{"formula": "a-SiO2 with 4.1 Si-CH3 groups/nm²", "case": "etch step (*O)3Si(CH3) + HF(g) + NH3(g) → (*O)2SiF(CH3) + *OH + NH3(g) (HF breaking the Si-O back bond, with NH3 as the proton's relay), reacting Si initially has nearest neighbors O at 1.62, 1.64 and 1.67 Å and C at 1.85 Å and loses its bond to the one at 1.62 Å, 1.45 nm² cell", "xc": "r2SCAN+rVV10", "remark": "this method missed its lab check on barriers; a better way to the gas may need less; may include the release of crowding strain; one patch of a glass that a learned potential made; one site of one small amorphous model", "overall barrier (largest rise from any state to a later one, desorption included) [eV]": 0.93}
{"formula": "inward N diffusion at Ta(110)", "case": "1.6 × 10¹⁴ N atoms/cm², migration from the most favorable site no deeper than 2.15 Å to the most favorable one 2.15–4.3 Å deep", "xc": "r2SCAN+rVV10 on rescaled rev-vdW-DF2 geometries", "overall barrier (without zero-point energy) [eV]": 1.73}
{"formula": "O diffusion into the Co/Si-terminated CoSi(100) surface", "case": "O coverage 1.3 atoms/nm², from the most stable surface site to the most stable subsurface site up to 2.15 Å deep", "xc": "r2SCAN+rVV10 on rescaled rev-vdW-DF2 geometries", "remark": "not checked against measurements; the slab may have a lower magnetic state", "overall barrier (without zero-point energy) [eV]": 3.32}
{"formula": "amorphous InGaZnO4 with 6.9 OH per nm²", "case": "etch step *In + *OH + HF(g) + NH3(g) → *In-F + H2O(g) + NH3(g) (HF turning OH into H2O, with NH3 as the proton's relay, with its F going to In), 1.16 nm² cell", "xc": "HSE06-D3(BJ)//r2SCAN+rVV10", "remark": "not checked against measurements; a barrierless path may exist; a better way to the gas may need less; a higher saddle may lie on the way; one patch of a glass that a learned potential made; other bonds change too; the saddle covers only a later part of the step; the surface is metastable, as it has a lower form", "overall barrier (largest rise from any state to a later one, desorption included) [eV]": 1.48}